With r²SCAN+rVV10, we obtain for a shorted capacitor of wurtzite Al0.67Sc0.33N (0001) between Ti-ended TiN(111) electrodes (8 cation planes thick, ordered alloy with zigzag chains of the rarer cation, rock-salt TiN strained to fit the film, abrupt single-domain model, with 1/3 N removed and 1/3 O added for each outermost cation at its top interface, polarized toward the top interface, planes counted from the interface that the polarization points away from) (remark: not checked against measurements; the electrode is strained by up to 5.6%) a cation–anion polar displacement along the film normal in cation plane 1 of 0.61 Å, a cation–anion polar displacement along the film normal in cation plane 2 of 0.50 Å, a cation–anion polar displacement along the film normal in cation plane 3 of 0.50 Å, a cation–anion polar displacement along the film normal in cation plane 4 of 0.51 Å, a cation–anion polar displacement along the film normal in cation plane 5 of 0.51 Å and a cation–anion polar displacement along the film normal in cation plane 6 of 0.51 Å.